DFT results

Calculations on P6$_3$/mmc C(0001) on top of P3$_1$21 AlPO$_4$(0001) with r²SCAN+rVV10 (remark: this method failed a lab check: work of separation) yield an ideal work of separation (W$_{sep}$) of 0.23 J m-2. With r²SCAN+rVV10 with HSE06 band edges, we obtain for P$\bar{3}$m1 Sb$_2$Te(0001)/P2$_1$/c La$_2$SiO$_5$(100) (remark: this method failed a lab check: a barrier's change between two metals on one substrate) an electron injection barrier of 3.93 eV and a hole injection barrier of 2.31 eV. With dielectric-dependent PBE0, we obtain for an amorphous Nb$_{0.8}$Hf$_{0.2}$O$_{2.4}$/GaN gate stack (remark: a learned potential made the glass) a calculated E$_g$ of the dielectric of 5.139 eV. Calculations on W(110) on CoSi2(111) (fluorite structure) with r²SCAN+rVV10 (remark: this method failed its lab check) yield a separation work of 4.58 J m-2, a W$_{adh}$ (upper limit 2 × metal surface energy) of 4.58 J m-2 and a θ$_c$ of 80 degrees. Calculations on F$\bar{4}$3m InSb(100) on top of Fm$\bar{3}$m LiF(100) with r²SCAN+rVV10 yield an ideal work of separation (W$_{sep}$) of 0.25 J m-2, a minimum distance across the interface d$_{min}$ of 2.61 Å and an interface dipole (ID) of 0.95 eV. Calculations on a WSTe/PdS$_2$ heterobilayer with r²SCAN+rVV10 with HSE06 band edges (remark: this method failed a lab check: barrier for holes) yield a valence band discontinuity ΔE$_v$ (positive if higher in PdS$_2$) of -1.535 eV. Calculations on Fm$\bar{3}$m Ca(100)/I$\bar{4}$2d CuPN$_2$(101) with r²SCAN+rVV10 with HSE06 band edges (remark: this method failed a lab check: a barrier's change between two metals on one substrate) yield an electron injection barrier of 1.67 eV and a hole injection barrier of 1.62 eV. Calculations on Rh on Ge(110) with r²SCAN yield an interface energy E$_{int}$ of -1.39 J m-2.